DFT-PBE gives a free-standing 2D crystal of BiBr6In (remark: doubtful: the cell and its end members may not have kept one structure) a mixing energy relative to isostructural BiBr3 and InBr3 sheets of 2.784 meV/atom.